Computed values

| Compound | Symmetry | Functional | Result |
|---|---|---|---|
| TiRhBi | F-43m | DFT-r2SCAN | nearest neighbours (Rh–Bi) 2.70 Å; nearest neighbours (Ti–Rh) 2.70 Å |
| C₁₃H₁₁NOS | P2₁ | r2SCAN+rVV10 | quadrupole coupling size (N) 2.92 MHz; highest NQR line (N) 2.44 MHz; field gradient Vzz (S) 15.8 ×10²¹ V/m²; field gradient's asymmetry (S) 0.41; quadrupole coupling size (S) 26.5 MHz; highest NQR line (S) 13.6 MHz |
| BaBS₃ | P1 | DFT-HSE06 | calculated band gap 2.50 eV |
| MgIn₅ | Cmmm | DFT-r2SCAN | field gradient Vzz (Mg) 0.06 ×10²¹ V/m²; field gradient's asymmetry (Mg) 0.51; quadrupole coupling size (Mg) 0.286 MHz; highest NQR line (Mg) 0.082 MHz |
| C₁₀H₁₆N₂O₇ | P1 | r2SCAN+rVV10 | energy of formation -0.54 eV/atom |
| NaLi₆IrO₆ | C2/m | DFT-HSE06 | calculated band gap 1.73 eV |
| Na₂ReBr₆ | R-3 | r2SCAN+rVV10 | gap slope with pressure -103 meV/GPa; calculated gap slope with log volume 1.50 eV; calculated least direct gap slope with log volume 1.11 eV; log moment slope with log volume 0.09; hydrostatic bulk modulus 14.5 GPa |
| Sr₂NiPt₄Ge₃ | P-4m2 | DFT-r2SCAN | field gradient Vzz (Sr) 0.79 ×10²¹ V/m²; field gradient's asymmetry (Sr) 0.63; quadrupole coupling size (Sr) 5.85 MHz; highest NQR line (Sr) 0.943 MHz; field gradient Vzz (Ni) 1.88 ×10²¹ V/m²; field gradient's asymmetry (Ni) 0.74 |
| BaSrOTe | Cmcm | r2SCAN+rVV10 | field gradient Vzz (Ba) -23.4 ×10²¹ V/m²; field gradient's asymmetry (Ba) 0.57; quadrupole coupling size (Ba) 134 MHz; highest NQR line (Ba) 70.4 MHz; field gradient Vzz (Sr) -18.7 ×10²¹ V/m²; field gradient's asymmetry (Sr) 0.12 |
| FrTmHgSe₃ | Cmcm | r2SCAN+rVV10 | electron density of states mass 0.26 m_e; effective density of conduction states at 300 K 3.3e+18 per cm³; distance to the next conduction band 0.86 eV; hole mass 0.67 m_e; hole density of states mass 1.1 m_e; effective density of valence states at 300 K 3e+19 per cm³ |
| AgGa₇ | Fm-3m | DFT-r2SCAN | absorption of a small sphere in water (400 to 700 nm) 2.6 μm²/μm³; absorption of a small sphere in water (700 to 1350 nm) 0.82 μm²/μm³ |
| Ba₂PuNbO₆ | C2/m | r2SCAN+U | mean Bader charge (Ba) 1.58 e; mean Bader charge (Pu) 2.08 e; mean Bader charge (Nb) 2.84 e; mean Bader charge (O) -1.35 e |
| Cr2RhIr | Pmmm | DFT-r2SCAN | largest spin moment within a sphere 2.78 μB |
| Ba2As2O5 | P21/c | DFT-r2SCAN | distance to the next valence band 0.00 eV |
| Ti6MnP2 | P-62m | DFT-r2SCAN | volume 15.0 Å³/atom |
| LiCdGaF₆ | P-31c | r2SCAN shifted to the HSE06 gap | refractive index at 589 nm (across c) 1.49; refractive index at 589 nm (along c) 1.48 |